Calculated properties

When Cs2PbNb6Cl18 (R-3) is calculated with r²SCAN+rVV10 shifted to the HSE06 gap, the refractive index at long wavelengths is 2.49, the electronic permittivity is 6.22, the refractive index at 589 nm is 2.02, the birefringence at long wavelengths is 0.010, the birefringence at 589 nm is 0.081 and the onset of direct absorption at 1 per μm is 1.62 eV.

When Tl₃U₂NpSe₆ (C2/m) is calculated with r²SCAN+rVV10 shifted to the HSE06 gap, the refractive index at long wavelengths is 3.21, the electronic permittivity is 10.3, the refractive index at 589 nm is 2.66, the birefringence at long wavelengths is 0.697, the birefringence at 589 nm is 0.533 and the onset of direct absorption at 1 per μm is 1.14 eV.

We ran r²SCAN shifted to the HSE06 gap on Al5As3Se3 (Pmm2) and found that its refractive index at long wavelengths is 2.57, its electronic permittivity is 6.61, its refractive index at 589 nm is 2.74, its birefringence at long wavelengths is 0.021, its birefringence at 589 nm is 0.020 and its onset of direct absorption at 1 per μm is 3.13 eV.

We ran r²SCAN+rVV10 shifted to the HSE06 gap on In₂AlCrTe₆ (C2/c) and found that its refractive index at long wavelengths is 3.60, its electronic permittivity is 13.0, its refractive index at 589 nm is 3.86, its birefringence at long wavelengths is 0.294, its birefringence at 589 nm is 0.591 and its onset of direct absorption at 1 per μm is 0.86 eV.

When CaCu₃Ga₂Sb₂O₁₂ (Pn3̄) is calculated with r²SCAN shifted to the HSE06 gap, the refractive index at long wavelengths is 2.04, the electronic permittivity is 4.14, the refractive index at 589 nm is 2.09, the Abbe number is 27, the onset of direct absorption at 1 per μm is 3.73 eV and the computed onset above band gap is 0.15 eV.

When Ca₃Mn₃(AsO₄)₄ (P2₁/c) is calculated with r²SCAN+U shifted to the HSE06 gap, the refractive index at long wavelengths is 1.74, the electronic permittivity is 3.01, the refractive index at 589 nm is 1.76, the birefringence at long wavelengths is 0.025, the birefringence at 589 nm is 0.027 and the Abbe number is 44.

When CsNaHfSe₃ (Cmcm) is calculated with r²SCAN+rVV10 shifted to the HSE06 gap, the refractive index at long wavelengths is 2.22, the electronic permittivity is 4.91, the refractive index at 589 nm is 2.39, the birefringence at long wavelengths is 0.158, the birefringence at 589 nm is 0.279 and the onset of direct absorption at 1 per μm is 2.69 eV.

We ran r²SCAN+rVV10 shifted to the HSE06 gap on Sr8CaP6 (R-3) and found that its refractive index at long wavelengths is 2.68, its electronic permittivity is 7.20, its refractive index at 589 nm is 3.49, its birefringence at long wavelengths is 0.076, its birefringence at 589 nm is 0.538 and its onset of direct absorption at 1 per μm is 1.83 eV.

When Na₃Mg₂NpS₆ (C2/m) is calculated with r²SCAN shifted to the HSE06 gap, the refractive index at long wavelengths is 2.29, the electronic permittivity is 5.22, the refractive index at 589 nm is 2.48, the birefringence at long wavelengths is 0.164, the birefringence at 589 nm is 0.253 and the onset of direct absorption at 1 per μm is 2.46 eV.

When C₃₆H₃₆N₂Si₂ (P1̄) is calculated with r²SCAN+rVV10 shifted to the HSE06 gap, the refractive index at long wavelengths is 1.88, the electronic permittivity is 3.55, the refractive index at 589 nm is 2.11, the birefringence at long wavelengths is 0.439, the birefringence at 589 nm is 0.798 and the onset of direct absorption at 1 per μm is 2.25 eV.

We ran r²SCAN+rVV10 shifted to the HSE06 gap on C₁₅H₁₉AgBrN₃O (P1̄) and found that its refractive index at long wavelengths is 1.74, its electronic permittivity is 3.03, its refractive index at 589 nm is 1.77, its birefringence at long wavelengths is 0.086, its birefringence at 589 nm is 0.093 and its Abbe number is 31.

We ran r²SCAN+rVV10 shifted to the HSE06 gap on Sr₂ZnBi₂ (Pbcm) and found that its refractive index at long wavelengths is 3.58, its electronic permittivity is 12.8, its refractive index at 589 nm is 4.94, its birefringence at long wavelengths is 0.573, its birefringence at 589 nm is 0.250 and its onset of direct absorption at 1 per μm is 0.89 eV.

When K2MnIn2O6 (C2/m) is calculated with r²SCAN+U shifted to the HSE06 gap, the refractive index at long wavelengths is 1.95, the electronic permittivity is 3.79, the refractive index at 589 nm is 2.01, the birefringence at long wavelengths is 0.164, the birefringence at 589 nm is 0.194 and the Abbe number is 19.

We ran r²SCAN+U shifted to the HSE06 gap on NiPd₂F₈ (C2/m) and found that its refractive index at long wavelengths is 2.11, its electronic permittivity is 4.43, its refractive index at 589 nm is 2.40, its birefringence at long wavelengths is 0.427, its birefringence at 589 nm is 0.900 and its onset of direct absorption at 1 per μm is 2.64 eV.

We ran r²SCAN shifted to the HSE06 gap on LiZnAsS₄ (I4̄) and found that its refractive index at long wavelengths is 2.23, its electronic permittivity is 4.96, its refractive index at 589 nm is 2.33, its birefringence at long wavelengths is 0.074, its birefringence at 589 nm is 0.076 and its Abbe number is 16.

We ran r²SCAN+U shifted to the HSE06 gap on SmErCr₂O₈ (F222) and found that its refractive index at long wavelengths is 2.15, its electronic permittivity is 4.64, its refractive index at 589 nm is 2.51, its birefringence at long wavelengths is 0.181, its birefringence at 589 nm is 0.177 and its onset of direct absorption at 1 per μm is 2.30 eV.